We ran r2SCAN+rVV10 on a film of L12 VRh₃ (100) on loellingite iron diarsenide (101) and found that its smallest cross-interface atomic separation is 2.38 Å and its dipole potential step across the interface is 0.36 eV. When a film of crystalline Pt₃Al on amorphous zirconia, with 2 O/nm² at the interface is calculated with r2SCAN (remark: a learned potential made the glass), the Φ_m of the separated electrode is 5.598 eV and the unrelaxed work of separation is 2.531 J/m². We ran r2SCAN+rVV10 on the bixbyite-type indium oxide (110)–copper (001) interface (remark: this method failed a lab check: a work of adhesion's change between two substrates) and found that its work of separation W_sep is 1.67 J/m², its min(W_sep, 2γ_metal) is 1.67 J/m² and its wetting angle is 100 degrees. We ran r2SCAN on a film of crystalline Zr₃AlN₄ on amorphous zirconia (remark: a learned potential made the glass; this method failed its lab check) and found that its effective work function is 5.078 eV.